| crystal | symmetry | method | E$_f$ [eV/atom] |
|---|---|---|---|
| AgAlSe$_2$ | P4$_2$/m | HSE | -0.73 |
| RbNaS | P4/nmm | PET-OMAD-S+D3(BJ) (machine-learned potential) | -1.23 |